## densified amorphous SiO2, one H2O molecule, at one cell's bottleneck, in a ring of 7 Si and 7 O atoms, centred 2.16 Å from the nearest atom of the undisturbed glass, closest contact H to O 1.87 Å
PBE0-D3(BJ) on r2SCAN+rVV10 geometries results
remark: not checked against measurements; the glass is a bond-switching model; a lower path may be missing
permeation activation energy EP (maximum along the most favorable pathway through the glass, measured from the free gas): 0.81 eV
ETS − E_min for diffusion (TS: highest point of the easiest path through the glass, min: lowest-energy site): 1.16 eV